DFT (r2SCAN) gives triclinic Ag16Cu8IrP7Se32 in P1, no. 1 a formation energy of -0.16 eV/atom.
DFT (r2SCAN) predicts that CsCl-type YAl (elements: metals) has an energy of the cheapest swap of two unlike atoms of 1.80 eV.
DFT (r2SCAN) predicts that the (100) surface of NiGeP in P21/c has an adsorption energy of O by r2SCAN of 0.46 eV, an adsorption energy of C by r2SCAN of 3.90 eV and an adsorption energy of C less that of O by r2SCAN of 3.438 eV.
DFT (r2SCAN) gives LiN2 in P63/mmc a bulk modulus of 56 GPa.
DFT (r2SCAN) gives the (001) face of monoclinic SnTe5 in P2/m, no. 10 a surface energy of 0.09 J/m2.
DFT (r2SCAN) predicts that tetragonal Zr2RhAu3 in P4mm, no. 99 has a surface energy of the lowest termination of the easiest face of 1.11 J/m² and a work function of the lowest termination of the easiest face of 4.47 eV.
DFT (r2SCAN) gives orthorhombic Ti5Ge4 in Pnma, no. 62 a bulk modulus of 138 GPa.
the study of a defect (r2SCAN, along one configuration coordinate) predicts that nitrogen on the oxygen site in orthorhombic Cu2MoO4 in Fddd, no. 70 has a defect's Huang-Rhys factor of 4.1 and a room-temperature width of the acceptor's emission band of 0.31 eV.